According to PBEsol+U, CoZnTe$_2$ (P$\bar{4}$m2) (under biaxial strain of -1.5% in the (001) plane) has a net moment of 0.00 μB per atom.
At the LDA level, a two-dimensional crystal of VSn$_2$S$_6$ (+1% in-plane biaxial strain) shows a net moment of 0.10 μB per atom.
At the r2SCAN level, Co$_3$Fe$_2$VO$_8$ (R$\bar{3}$m) shows a net moment of 0.06 μB per atom.
According to PBE+U, Fe$_4$TiMnO$_8$ (Imm2) has a net moment of 0.21 μB per atom.